MoAsP in No. 29, -1% isotropic strain within the (001) plane | r2SCAN | density of electronic states g(E) within roughly 0.4 eV on either side of the Fermi level 0.215 states/eV per atom | energy relative to the unstrained structure 3.373 meV per atom | mean in-plane normal stress in the tension-positive convention -3.465 GPa
Hf6PtSn in P3 | MS2 | density of electronic states g(E) within roughly 0.4 eV on either side of the Fermi level 0.841 states/eV per atom
Sr<sub>3</sub>RuFe<sub>2</sub>O<sub>9</sub> in No. 123 | PBEsol | density of electronic states g(E) within roughly 0.4 eV on either side of the Fermi level 0.414 states/eV per atom | degree of spin polarisation around E<sub>F</sub> -14.82 % | largest local magnetic moment (spin contribution) 2.859 Bohr magnetons
CoNi3Au2Sn8 in Pm | PBEsol | density of electronic states g(E) within roughly 0.4 eV on either side of the Fermi level 0.389 states/eV per atom
Ti<sub>8</sub>Co<sub>3</sub>Cu<sub>5</sub> in No. 99 | PBEsol | density of electronic states g(E) within roughly 0.4 eV on either side of the Fermi level 0.985 states/eV per atom | degree of spin polarisation around E<sub>F</sub> -6.49 % | largest local magnetic moment (spin contribution) 0.672 Bohr magnetons
Ca2HfBiO6 in P21/c | mBEEF | density of electronic states g(E) within roughly 0.4 eV on either side of the Fermi level 0.218 states/eV per atom
Ta7Co6 in R-3m, -1% biaxial strain in the (0001) plane | PBEsol | density of electronic states g(E) within roughly 0.4 eV on either side of the Fermi level 1.045 states/eV per atom | energy relative to the unstrained structure 4.187 meV per atom | mean in-plane normal stress in the tension-positive convention -4.731 GPa
ordered Ge<sub>2.5</sub>Si<sub>1.5</sub>C<sub>3</sub> in No. 8, +2% (001) biaxial strain, out-of-plane dimension fixed | GFN1-xTB (tight binding) | density of electronic states g(E) within roughly 0.4 eV on either side of the Fermi level 0.084 states/eV per atom
Cd<sub>4</sub>Cu<sub>2</sub>S<sub>5</sub>O in No. 12, external pressure of 10 GPa | v2-sregTM | density of electronic states g(E) within roughly 0.4 eV on either side of the Fermi level 0.202 states/eV per atom
Ca4Zn2N2BiSb in P4/mmm, P4/mmm order with 0% unlike pairs | r2SCAN | density of electronic states g(E) within roughly 0.4 eV on either side of the Fermi level 0.106 states/eV per atom | energy per atom referenced to the I4/mmm atomic arrangement -1.730 meV per atom
Al<sub>5</sub>Zn in No. 51 | optPBE-vdW | density of electronic states g(E) within roughly 0.4 eV on either side of the Fermi level 0.391 states/eV per atom
Mg2HfZrRh2Ga2 in P-4m2, P-4m2 order with 33% unlike pairs | HSE06 | density of electronic states g(E) within roughly 0.4 eV on either side of the Fermi level 0.292 states/eV per atom